lithium niobite in No. 194, (101̄0)-plane biaxial strain: +2%, cell clamped out of plane by HISS (remark: without LO-TO splitting) -> highest-frequency Γ mode without LO–TO splitting 737 1/cm